When manganese platinum oxide (Mn3PtO8) (R-3m) is calculated with r2SCAN+U+rVV10, the mean force-constant self-term for Mn is 431 N/m, the mean force-constant self-term for Pt is 720 N/m and the mean force-constant self-term for O is 251 N/m.
We ran r²SCAN on β-Ga2Se3 (Cc) and found that its mean force-constant self-term for Ga is 153 N/m and its mean force-constant self-term for Se is 130 N/m.
When AgCdGaTe3 (Cm) is calculated with r2SCAN+rVV10, the mean force-constant self-term for Ag is 55 N/m, the mean force-constant self-term for Cd is 78 N/m, the mean force-constant self-term for Ga is 117 N/m and the mean force-constant self-term for Te is 114 N/m.
When manganese vanadium sulfide (Mn2VS6) (C2/m) is calculated with r2SCAN+rVV10, the mean force-constant self-term for Mn is 201 N/m, the mean force-constant self-term for V is 109 N/m and the mean force-constant self-term for S is 139 N/m.
We ran r²SCAN on the Ru-Sn compound Ru3Sn7 (Im-3m) and found that its mean force-constant self-term for Ru is 187 N/m and its mean force-constant self-term for Sn is 116 N/m.
When CuNiP2O7 (C2) is calculated with r2SCAN+U, the mean force-constant self-term for Cu is 148 N/m, the mean force-constant self-term for Ni is 206 N/m, the mean force-constant self-term for P is 991 N/m and the mean force-constant self-term for O is 369 N/m.
We ran r2SCAN+rVV10 on diindium triselenide (In2Se3) (C2/m) and found that its mean force-constant self-term for In is 100 N/m and its mean force-constant self-term for Se is 92 N/m.
We ran r²SCAN on ThCr2Si2-type SrCo2Si2 (I4/mmm) and found that its mean force-constant self-term for Sr is 99 N/m, its mean force-constant self-term for Co is 212 N/m and its mean force-constant self-term for Si is 186 N/m.
When barium yttrium tantalate (Ba2YTaO6) (I4/m) is calculated with r²SCAN, the mean force-constant self-term for Ba is 90 N/m, the mean force-constant self-term for Y is 259 N/m, the mean force-constant self-term for Ta is 463 N/m and the mean force-constant self-term for O is 167 N/m.
When Sc5GeTe4 (I4/m) is calculated with r²SCAN, the mean force-constant self-term for Sc is 82 N/m, the mean force-constant self-term for Ge is 141 N/m and the mean force-constant self-term for Te is 104 N/m.
We ran r²SCAN on SrGaO(BO3) (Pccn) and found that its mean force-constant self-term for Sr is 121 N/m, its mean force-constant self-term for Ga is 404 N/m, its mean force-constant self-term for B is 620 N/m and its mean force-constant self-term for O is 310 N/m.
When BaSbF7 (P-1) is calculated with r²SCAN, the mean force-constant self-term for Ba is 91 N/m, the mean force-constant self-term for Sb is 817 N/m and the mean force-constant self-term for F is 147 N/m.
We ran r²SCAN on alpha-magnesium sesquicarbide and found that its mean force-constant self-term for Mg is 128 N/m and its mean force-constant self-term for C is 484 N/m.
We ran r2SCAN+rVV10 on K6IBr5 (C2/m) and found that its mean force-constant self-term for K is 31 N/m, its mean force-constant self-term for I is 37 N/m and its mean force-constant self-term for Br is 30 N/m.
When B2 MnRh is calculated with r²SCAN, the mean force-constant self-term for Mn is 144 N/m and the mean force-constant self-term for Rh is 140 N/m.
We ran r²SCAN on Ag4TeSe5 (I4/m) and found that its mean force-constant self-term for Ag is 55 N/m, its mean force-constant self-term for Te is 110 N/m and its mean force-constant self-term for Se is 59 N/m.
We ran r²SCAN on yttrium rhodium silicide (Y2RhSi2) (C2/m) and found that its mean force-constant self-term for Y is 124 N/m, its mean force-constant self-term for Rh is 141 N/m and its mean force-constant self-term for Si is 134 N/m.
We ran r2SCAN+rVV10 on NbSbF10 (P-1) and found that its mean force-constant self-term for Nb is 757 N/m, its mean force-constant self-term for Sb is 810 N/m and its mean force-constant self-term for F is 178 N/m.
We ran r²SCAN on C15 HfCo2 and found that its mean force-constant self-term for Hf is 145 N/m and its mean force-constant self-term for Co is 173 N/m.
When indium aluminum antimonide (InAlSb2) (I-42d) is calculated with r2SCAN+rVV10, the mean force-constant self-term for In is 115 N/m, the mean force-constant self-term for Al is 130 N/m and the mean force-constant self-term for Sb is 140 N/m.
We ran r2SCAN+rVV10 on rhenium nitride tetrachloride (ReNCl4) (I4) and found that its mean force-constant self-term for Re is 606 N/m, its mean force-constant self-term for N is 392 N/m and its mean force-constant self-term for Cl is 109 N/m.
We ran r²SCAN on CaTe2O5 (P2_1/c) and found that its mean force-constant self-term for Ca is 127 N/m, its mean force-constant self-term for Te is 460 N/m and its mean force-constant self-term for O is 207 N/m.
When FePdOTe (P4/nmm) is calculated with r²SCAN, the mean force-constant self-term for Fe is 149 N/m, the mean force-constant self-term for Pd is 95 N/m, the mean force-constant self-term for O is 140 N/m and the mean force-constant self-term for Te is 88 N/m.
When NbSb2 (C2/m) is calculated with r²SCAN, the mean force-constant self-term for Nb is 213 N/m and the mean force-constant self-term for Sb is 145 N/m.